the lanthanum cobalt iridium oxide La$_2$CoIrO$_6$ (No. 14) was studied in r²SCAN+U, where its electron effective mass in a direction tilted 5 degrees from the perpendicular to the ab plane equals 1.4 m_0, its effective electron mass at 5° to the a direction equals 2.8 m_0 and its b-axis electron effective mass equals 4.9 m_0.

Within r²SCAN+U, V$_4$OF$_{11}$ (No. 1) is found to have a m$_h$* along a of 5.2 m_0 and an effective hole mass at 3 degrees from the direction perpendicular to the a–c plane of 11 m_0.

the strontium cadmium iridium oxide Sr$_2$CdIrO$_6$ (No. 12) was studied in r²SCAN, where its magnetization M equals 0.00 Bohr magnetons per atom.

SrNiIrB2 (I-4m2) was studied in r²SCAN, where its Sr-site V$_{zz}$ equals -7.56 ×10²¹ V/m², its asymmetry parameter η of the Sr EFG tensor equals 0.00, its abs(C$_Q$) for Sr equals 55.8 MHz, its highest zero-field quadrupole resonance frequency of the Sr nuclei equals 9.29 MHz, its Ni-site V$_{zz}$ equals -1.26 ×10²¹ V/m² and its asymmetry parameter η of the Ni EFG tensor equals 0.00.

Within r²SCAN, EuAl$_4$ intermetallic (No. 139) is found to have a 450 nm reflectance of 61 %, a 550 nm reflectance of 58 %, a 633 nm reflectance of 58 % and a 650 nm reflectance of 57 %.

Within r²SCAN, Mg2Ni3Ir (P63/mmc) is found to have an average Bader charge of Mg of 1.61 e, an average Bader charge of Ni of -0.52 e and an average Bader charge of Ir of -1.67 e.

Within r²SCAN+U, Ti$_3$O$_5$(SO$_3$) (No. 1) is found to have a volume per atom of 12.9 Å³/atom.

the hafnium zirconium indium boride Hf$_2$ZrInB (No. 123) was studied in r²SCAN, where its L* value equals 75, its color coordinate a* equals 3, its b* value equals -10 and its chroma C* equals 10.

YRhPt intermetallic (No. 74) was studied in r²SCAN, where its ρλ product along the least favorable axis equals 13.7 ×10⁻¹⁶ Ω m².

Zr5Ga (P-62m) was studied in r²SCAN, where its Zr 4d contribution to N(E$_F$) in states per eV per Zr atom equals 0.79, its Ga 4s contribution to N(E$_F$) in states per eV per Ga atom equals 0.025 and its Ga 4p contribution to N(E$_F$) in states per eV per Ga atom equals 0.22.

Within r²SCAN, ZrAu$_6$Zn intermetallic (No. 12) is found to have a formation enthalpy of -0.31 eV/atom.

Within r²SCAN, PrRhIn intermetallic (No. 189) is found to have a number of electrons in occupied 5p states per In atom of 1.9 and a mean energy of the filled indium 5p states measured from the Fermi level of -2.35 eV.